At the HSE06 on r2SCAN geometries level, GaAs (F-43m) with C on 3.7% of the Ga sites (8.1×10²⁰ cm⁻³) (periodic array of neutral dopants, at the undoped r2SCAN lattice, no spin-orbit coupling) (remark: not checked against measurements) shows a calculated band gap of the undoped host of 1.318 eV.
At the TASK on r2SCAN geometries level, Fd-3m Si_(1−x)N_x with x = 1.85% (9.2×10²⁰ substitutional N atoms per cm³) (periodic array of neutral dopants, at the undoped r2SCAN lattice, site symmetry 3m, no spin-orbit coupling) (remark: not checked against measurements) shows a calculated band gap of the undoped host of 1.024 eV.
At the r2SCAN meta-GGA level, Si3Ge (P-4m2) with In on 1.04% of the Si sites (3.8×10²⁰ cm⁻³) (ordered alloy, periodic array of neutral dopants, site beside 2 Si and 2 Ge, at the undoped r2SCAN lattice, site symmetry mm2, no spin-orbit coupling) (remark: not checked against measurements) shows a calculated band gap of the undoped host of 0.553 eV.
According to TASK on r2SCAN+rVV10 geometries, 2H-MoS2 (P63/mmc) with V on 4.17% of the Mo sites (7.7×10²⁰ cm⁻³) (bulk layered crystal, periodic array of neutral dopants, at the undoped r2SCAN+rVV10 lattice, no spin-orbit coupling) (remark: not checked against measurements; the band edge that is followed isn't the host's outermost in this method) has a calculated band gap of the undoped host of 1.225 eV.
According to LAK on r2SCAN geometries, GaAs (F-43m) with Sn on 6.25% of the Ga sites (1.4×10²¹ cm⁻³) (periodic array of neutral dopants, at the undoped r2SCAN lattice, no spin-orbit coupling) (remark: not checked against measurements) has a calculated band gap of the undoped host of 1.404 eV.
According to TASK on r2SCAN geometries, heavily doped SiGe (F-43m) with 0.926% substitution of Ge by Sb ([Sb] = 2.2×10²⁰ cm⁻³) (ordered alloy, periodic array of neutral dopants, at the undoped r2SCAN lattice, no spin-orbit coupling) (remark: not checked against measurements) has a calculated band gap of the undoped host of 1.105 eV.
According to HSE06 on r2SCAN geometries, Bi-substituted 4H-SiC (P63mc, 2.08% of Si atoms replaced, dopant density 1.0×10²¹ cm⁻³) (periodic array of neutral dopants, site beside 4 C (quasi-cubic), at the undoped r2SCAN lattice, site symmetry 3m, no spin-orbit coupling) (remark: not checked against measurements) has a calculated band gap of the undoped host of 3.136 eV.
At the TASK on r2SCAN geometries level, Si-doped ZnO (P63mc, 1.39% of Zn sites substituted, 5.9×10²⁰ cm⁻³) (periodic array of neutral dopants, at the undoped r2SCAN lattice, no spin-orbit coupling) (remark: not checked against measurements) shows a calculated band gap of the undoped host of 2.066 eV.